crystal  symmetry  functional  E_f [eV atom⁻¹]  measured
Ba2GaSe4  P21/c  HSEsol  -1.65  -
SrBi2O6  P-31m  RPBE  -1.23  -
galenobismutite (PbBi2S4)  -  r2SCAN  -0.50  -
sylvanite AgAuTe4  -  r2SCAN  -0.09  -
tetragonal KN3  I4/mcm  r2SCANh  -0.16  formation enthalpy = -0.33 kcal/mol
beta-tungsten oxide (W10O29)  -  MS2  -2.13  formation enthalpy = -16200 kJ/mol for W20O58, or -2.15 eV/atom (monoclinic)
ScCu2  I4/mmm  PET-OMATPES (a learned potential that was trained on r2SCAN), at its own relaxed structure and not DFT's  -0.24  -
aluminate sodalite Ca4Al6WO16  I-43m  optB88-vdW  -3.21  -
half-Heusler TiNiSn  F-43m  PBEsol  -0.58  -
cuprostibite (Cu2Sb)  -  HSEsol  -0.06  formation enthalpy = -2.74 kcal/mol, or -0.0396 eV/atom (298 K)
BaY2ZnO5  Pnma  HSE06  -2.99  -
Ba2InSbSe5  Cmc21  PBE+D3  -1.22  -